First-principles data

Hf(HPO4)2·H2O in P21/c / r2SCAN+rVV10 / m*_e (∥ layers) 5.9 m₀ / conduction-band density-of-states effective mass 11 m₀ / CB effective density of states at 300 K 9.4e+20 cm⁻³ / energy separation between the two lowest conduction bands 0.00 eV / m_h* 9.6 m₀ / effective mass of holes within the layers 6.7 m₀
CmS2Br2 in C2/m / r2SCAN+rVV10 / m*_e (∥ layers) 13 m₀ / conduction-band density-of-states effective mass 13 m₀ / CB effective density of states at 300 K 1.1e+21 cm⁻³ / energy offset of the next same-spin conduction band 1.50 eV / m_h* 17 m₀ / effective mass of holes within the layers 26 m₀
Nd2NI3 in C2/m / r2SCAN+rVV10 / m*_e (∥ layers) 1.1 m₀ / conduction-band density-of-states effective mass 1.2 m₀ / CB effective density of states at 300 K 3.2e+19 cm⁻³ / energy separation between the two lowest conduction bands 1.23 eV / m_h* 2.1 m₀ / effective mass of holes within the layers 1.5 m₀
monoclinic InSe in C2/m / r2SCAN+rVV10 / m*_e (∥ layers) 0.21 m₀ / conduction-band density-of-states effective mass 0.52 m₀ / CB effective density of states at 300 K 9.5e+18 cm⁻³ / energy separation between the two lowest conduction bands 1.17 eV / m_h* 0.34 m₀ / effective mass of holes within the layers 0.33 m₀; vs lab value: InSe (γ, R3m): hole mass = 0.17 m_e (along c, photoluminescence)
claudetite II (As2O3) in P21/c / r2SCAN+rVV10 / m*_e (∥ layers) 0.82 m₀ / conduction-band density-of-states effective mass 1.8 m₀ / CB effective density of states at 300 K 6e+19 cm⁻³ / energy separation between the two lowest conduction bands 0.24 eV / m_h* 1.7 m₀ / effective mass of holes within the layers 1.6 m₀
Bi3SbTe6 in P21/m / r2SCAN+rVV10 / m*_e (∥ layers) 0.18 m₀ / conduction-band density-of-states effective mass 0.60 m₀ / CB effective density of states at 300 K 1.2e+19 cm⁻³ / energy separation between the two lowest conduction bands 0.18 eV / m_h* 0.81 m₀ / effective mass of holes within the layers 1.2 m₀
CaEuBr4 in P2/m / r2SCAN+rVV10 / m*_e (∥ layers) 0.64 m₀ / conduction-band density-of-states effective mass 0.80 m₀ / CB effective density of states at 300 K 1.8e+19 cm⁻³ / energy offset of the next same-spin conduction band 0.13 eV / separation between E_c↑ and E_c↓ 0.31 eV / m_h* 27 m₀
BePH3 in C2 / r2SCAN+rVV10 / m*_e (∥ layers) 0.70 m₀ / conduction-band density-of-states effective mass 1.3 m₀ / CB effective density of states at 300 K 3.9e+19 cm⁻³ / energy separation between the two lowest conduction bands 0.88 eV / m_h* 0.74 m₀ / effective mass of holes within the layers 0.50 m₀
Pb(XeF2)3(AsF6)2 in C2/m / r2SCAN+rVV10 / m*_e (∥ layers) 1.0 m₀ / conduction-band density-of-states effective mass 1.8 m₀ / CB effective density of states at 300 K 6.2e+19 cm⁻³ / energy separation between the two lowest conduction bands 0.04 eV / m_h* 2.9 m₀ / effective mass of holes within the layers 2.4 m₀
GaSF in Pmn21 / r2SCAN+rVV10 / m*_e (∥ layers) 0.34 m₀ / conduction-band density-of-states effective mass 0.43 m₀ / CB effective density of states at 300 K 7e+18 cm⁻³ / energy separation between the two lowest conduction bands 0.50 eV / m_h* 1.7 m₀ / effective mass of holes within the layers 4.6 m₀
InAlS3 in Cmc21 / r2SCAN+rVV10 / m*_e (∥ layers) 0.53 m₀ / conduction-band density-of-states effective mass 0.95 m₀ / CB effective density of states at 300 K 2.3e+19 cm⁻³ / energy separation between the two lowest conduction bands 0.60 eV / m_h* 1.2 m₀ / effective mass of holes within the layers 1.9 m₀
In3SiF7 in Cm / r2SCAN+rVV10 / m*_e (∥ layers) 0.65 m₀ / conduction-band density-of-states effective mass 1.3 m₀ / CB effective density of states at 300 K 3.9e+19 cm⁻³ / energy separation between the two lowest conduction bands 0.57 eV / m_h* 1.1 m₀ / effective mass of holes within the layers 1.5 m₀